Calculations on hexagonal As1 O3 Sc1 in P6322 with HSE yield a computed direct gap E_g^dir of 4.75 eV.
Calculations on In2Ge2O7 in P21/c with r²SCAN+rVV10 yield a m_e* of 0.27 m_0.
Calculations on monoclinic magnesium orthovanadate in P21/c with r²SCAN+U yield a net magnetic moment μ of 0.00 μ_B/atom.
Calculations on Ni7In4Ge3 in P6/m with r²SCAN yield a net magnetic moment μ of 0.00 μ_B/atom.
With r²SCAN, we obtain for tetragonal Al1 Ge1 Se3 Si1 Zr3 in P-4m2 a net magnetic moment μ of 0.00 μ_B/atom.
With r²SCAN, we obtain for orthorhombic As1 Ga1 Se1 in Pbam a net magnetic moment μ of 0.00 μ_B/atom.
With HSE, we obtain for trigonal Ga18 Lu17 N1 O53 Zr1 in P3m1 a computed E_g of 3.45 eV.
With r²SCAN, we obtain for B3PS3 in C2221 an incompressibility of 111 GPa.
With r²SCAN+rVV10, we obtain for monoclinic B3 C1 K2 N2 Sr1(001) in C2 a surface energy γ of 0.27 J/m².
With r²SCAN, we obtain for the (130) facet of orthorhombic SrPt3O6 (strontium platinum oxide) in Immm (remark: perhaps lowered by a distortion) a surface energy γ of 0.97 J/m².
With r²SCAN, we obtain for tetragonal La2MoO6 (lanthanum molybdenum oxide) in I41/acd a crystallographic density D_x of 5.78 g/cc, an E_compound − E_competing phases of -56 meV atom⁻¹ and a cohesive energy of 6.57 eV/atom.
Calculations on rhombohedral TlScSe2 (thallium scandium selenide) in R-3m with r²SCAN yield an ε_∞ (r2SCAN) of 8.93.
Calculations on monoclinic Al4 C3 La1 N1 in C2/m with r²SCAN yield a crystallographic density D_x of 4.39 g/cc, an E_compound − E_competing phases of 1 meV atom⁻¹ and a cohesive energy of 5.71 eV/atom.
With r²SCAN, we obtain for ThZr2N4 in Cmcm a crystallographic density D_x of 8.21 g/cc, a cohesive energy of 7.06 eV/atom and a total density of states (TDOS) at E_F of 0.016 per eV per atom.
With r²SCAN+U, we obtain for the (100) facet of anatase (titanium(IV) oxide) (on: cation) an adsorption energy for H2O bound to a cationic metal or metalloid centre of -0.72 eV, an adsorption energy for NH3 bound to a cationic metal or metalloid centre of -0.91 eV and a H2O adsorption energy minus NH3 adsorption energy on a metal/metalloid cation of 0.19 eV.
Calculations on triclinic Ca18HfSn11O42 (calcium hafnium tin oxide) in P1 with r²SCAN yield a crystallographic density D_x of 5.08 g/cc, an E_compound − E_competing phases of 26 meV atom⁻¹ and a cohesive energy of 5.45 eV/atom.
With r²SCAN, we obtain for trigonal Hf1 N4 Si2 in P-3m1 a shear modulus G of 83 GPa and a Young's modulus of elasticity of 196 GPa.
With HSE, we obtain for tetragonal Ge1 In2 N4 Zn1 in I-42m a computed E_g of 1.57 eV.
With r²SCAN, we obtain for cubic sodium orthotantalate in I-43m a net magnetic moment μ of 0.00 μ_B/atom.
With r²SCAN, we obtain for monoclinic Hf2 N2 Po1 in P21/c a V/N of 19.0 A^3/atom.
With PBE0, we obtain for tetragonal C2 Ca1 O6 Zn1 in P-421m a net magnetic moment μ of 0.00 μ_B/atom.
With r²SCAN+rVV10, we obtain for the v_Ag^× defect in monoclinic Ag5 Cs10 Mn1 Ta4 Te20 in C2/c a change in total supercell magnetisation on introducing a vacancy of 1 Bohr magnetons.
Calculations on the (10-10) facet of hexagonal ZrZnPb intermetallic in P63/mmc with r²SCAN yield a work function Φ of 4.30 eV.
With r²SCAN+rVV10, we obtain for tetragonal LaPt2Ga4 intermetallic in I4/mmm a ΔH_f of -0.69 eV/atom.